Simulation summary

crystal	case	method	remark	Hf 4f7/2 XPS binding energy referred to the vacuum level of the surface before adsorption and calibrated to a single measured peak [eV]
hydroxylated monoclinic HfO2(-111) surface (2.3 terminal OH/nm², 2.3 bridging OH/nm²)	surface Hf atom (bonded to 6 O, and to Cl of the adsorbate; 1.5 Å below the adsorbate-free surface's top heavy atom; one of 2 alike) beside intact adsorbed Si2Cl6, coverage 0.76 per nm²	PBEsol ΔSCF on r2SCAN+rVV10 geometries	its lab check passed, but had no case like this; partly dissociated, with a bond stretched by over 18%; its calibration, in a metal, may not carry over; at best metastable, as a reacted form is lower; less sure for a transition metal in a compound	21.17